At the GGA-PBEsol level, CaRu2P2 [I4/mmm] (on the lattice of LaRu2P2) shows a resistivity at 300 K of 53 μΩ cm.